DFT results

When the Ta(110)/TiO2-terminated SrTiO3(001) (cubic perovskite type) interface is calculated with r2SCAN+rVV10 with HSE06 band edges, the Schottky barrier height for electrons is 0.0743 eV.

When Er on In2AsP(001) is calculated with r2SCAN with HSE06 band edges (remark: this method failed a lab check: a barrier's change between two contacts on one III–V crystal; this method failed a lab check: a barrier's change between two nitrides or other such compounds on Si or Ge; 4f levels left out), the Schottky barrier height for electrons is -0.509 eV and the Schottky barrier height for holes is 1.26 eV.

We ran r2SCAN+rVV10 with HSE06 band edges on I4/mcm CoSn2(101) on I4/mmm Ba2PbO4(001) (remark: this method failed a lab check: a barrier's change between two metals on one substrate) and found that its Schottky barrier height for electrons is -0.113 eV and its Schottky barrier height for holes is 2.52 eV.

We ran r2SCAN+rVV10 with HSE06 band edges on the hexagonal NbN(10-10)/cubic CaS(100) interface (remark: this method failed a lab check: a barrier's change between two metals on one substrate) and found that its Schottky barrier height for electrons is 3.01 eV and its Schottky barrier height for holes is 0.387 eV.

When Fm-3m AcH2(110) on Fm-3m NaBr(110) is calculated with r2SCAN+rVV10 with HSE06 band edges (remark: this method failed a lab check: a barrier's change between two metals on one substrate), the Schottky barrier height for electrons is 0.889 eV and the Schottky barrier height for holes is 4.45 eV.

We ran r2SCAN with hybrid band edges on the Y0.6Al0.4O1.09N0.27/4H-SiC interface (remark: a learned potential made the glass; this method failed a lab check: barrier for electrons) and found that its ΔE_c (Y0.6Al0.4O1.09N0.27 relative to 4H-SiC) is 0.267 eV.

When the monolayer WSe2/NbS2 interface is calculated with r2SCAN+rVV10 with HSE06 band edges (remark: this method failed a lab check: a barrier's change between two contacts, against spectra), the Schottky barrier height for electrons is 1.91 eV and the Schottky barrier height for holes is -0.157 eV.

When the monolayer α-In2Se3 (tetrahedral In down)/Pt(110) interface is calculated with r2SCAN+rVV10 with HSE06 band edges (remark: the sheet didn't stay whole; this method failed a lab check: a barrier's change between two contacts, against spectra), the Schottky barrier height for electrons is 0.114 eV and the Schottky barrier height for holes is 1.42 eV.